{"compound": "WTi2O6", "space_group": "P-31m", "method": "GGA-PBEsol", "volume [Å³/atom]": 10.4}
{"compound": "monoclinic Cu3AsS2Se2", "space_group": "C2", "system": "substitutional tin impurity at the arsenic site, substitution level 1/4", "method": "vdW-DF2", "density of states within about 0.4 eV of the Fermi level [states/eV per atom]": 0.609}
{"compound": "C15 NbCr2", "space_group": "Fd-3m", "system": "In substituting for Nb, 1 in 8", "method": "r²SCAN", "substitution energy [eV]": 0.43}
{"compound": "Sr5Pd2Sn", "space_group": "Fmmm", "system": "neutral Sr vacancy (3-fold site), 32-atom cell", "method": "HISS", "density of states within about 0.4 eV of the Fermi level [states/eV per atom]": 0.437}
{"compound": "monoclinic Cu2HfS3", "space_group": "C2/m", "method": "r²SCAN", "mean electron effective mass [m_e]": 0.82}
{"compound": "tetragonal LaPdGeN (100) surface", "space_group": "P4/nmm", "system": "3.9 Å thick film", "method": "r²SCAN", "work function [eV]": 2.80}
{"compound": "monoclinic Mg2VBr6", "space_group": "C2/m", "method": "PBEsol+DMFT", "largest lasting moment of a d shell in the paramagnet [μB]": 2.989, "largest instantaneous moment of a d shell [μB]": 3.073}
{"compound": "rhombohedral Pd2NiSn4", "space_group": "R-3m", "method": "GGA-PBEsol", "lowest optical phonon at the zone centre (negative if imaginary) [cm⁻¹]": 67.37}
{"compound": "orthorhombic Pd2Al (001) surface", "space_group": "Pnma", "system": "7.8 Å thick film", "method": "PET-OMAD-S (machine-learned potential)", "surface energy [J/m2]": 1.83}
{"compound": "tetragonal CdHg4Se4Te (100) surface", "space_group": "I-4m2", "system": "6.6 Å thick film", "method": "HSE", "electron affinity [eV]": 4.31}
{"compound": "Mg8Pd2Sn3", "space_group": "Cmmm", "system": "(100) surface, 13.0 Å film", "method": "HSE", "remark": "doubtful: it includes the strain energy of another functional's geometry", "surface energy [J/m2]": 0.54}
{"compound": "SnSiGe2", "space_group": "Pmc21", "system": "(010) surface, 14.2 Å film, hydrogen-capped", "method": "optB86b-vdW", "remark": "doubtful: it includes the strain energy of another functional's geometry", "surface energy relative to the bulk and H2 molecules [J/m²]": 0.580}
{"compound": "orthorhombic InGaSe2", "space_group": "Pmn2_1", "system": "substitutional lead impurity at the indium site, 25% Pb doping", "method": "GGA-PBEsol", "lattice constant a [Å]": 3.996, "lattice constant b [Å]": 4.305, "lattice constant c [Å]": 10.95, "mean distance from the doped site to its 4 nearest neighbours [Å]": 2.888, "change in volume per atom [%]": -0.683}
{"compound": "rhombohedral Zr2Ti2VC5", "space_group": "R-3m", "system": "substitutional boron impurity at the carbon site (next to 3 Ti and 3 Zr), substitution level 1/20", "method": "SOGGA", "substitution energy [eV]": 1.00}
{"compound": "trigonal Sn4GeSe10", "space_group": "P-3m1", "system": "substitutional antimony impurity at the tin site (site 2 of 2), substitution level 1/12", "method": "HSE06+D3(BJ)", "theoretical widest gap near the Fermi level [eV]": 0.480, "theoretical gap between filled and empty levels [eV]": 0.000}
{"compound": "hexagonal La2O3", "space_group": "P-3m1", "system": "substitutional hydrogen impurity at the oxygen site (4-fold site), substitution level 1/27", "method": "GGA-PBEsol", "remark": "doubtful", "net spin moment of the cell [μB]": 0.218, "largest spin moment on one atom [μB]": 0.006}
{"compound": "Zr2Si", "space_group": "P-62m", "system": "(10-10) surface, 19.0 Å film", "method": "HSEsol", "work function [eV]": 3.61}
{"compound": "cubic WAl12", "space_group": "Im-3", "system": "substitutional lithium impurity at the aluminum site, substitution level 1/48", "method": "PET-OMat-S (machine-learned potential)", "substitution energy [eV]": 0.34}
{"compound": "tetragonal Cu2CdSiSe4", "space_group": "I-42m", "method": "HSE", "theoretical widest gap near the Fermi level [eV]": 1.526, "theoretical gap between filled and empty levels [eV]": 1.526}
{"compound": "monoclinic Ru2BiPb3", "space_group": "C2/m", "method": "PET-MAD-S 1.6 (machine-learned potential)", "remark": "doubtful", "shear modulus (Hill average) [GPa]": 32.32, "Young's modulus (Hill average) [GPa]": 84.95, "highest zone-centre vibration of the computed cell [cm⁻¹]": 204.9, "Poisson's ratio (Hill average)": 0.314, "longitudinal speed of sound in a polycrystal [km/s]": 3.321, "transverse speed of sound in a polycrystal [km/s]": 1.728}
{"compound": "tetragonal Zr2VSi2", "space_group": "P4/mbm", "method": "GGA-PBEsol", "lowest optical phonon at the zone centre (negative if imaginary) [cm⁻¹]": 111.8}
{"compound": "monoclinic Mn2Fe3PtNi2", "space_group": "Pm", "system": "neutral antisite nickel on the manganese sublattice (next to 6 Fe, 3 Mn, 1 Ni and 2 Pt), relative to the pure elements, supercell of 32 atoms", "method": "GGA-PBEsol", "remark": "doubtful: the cells may be in different spin or electronic states, so their differences needn't come from the stated change", "formation energy [eV]": 0.01}
{"compound": "USb", "space_group": "Fm-3m", "system": "(110) surface, 8.6 Å film", "method": "rMS-RPBEl", "work function [eV]": 3.65}
{"compound": "KYIn2Cl6", "space_group": "R3", "system": "Tl substituting for In (site 2 of 2), 1 in 6", "method": "AM05", "remark": "doubtful: it includes the strain energy of another functional's geometry", "substitution energy [eV]": -0.49}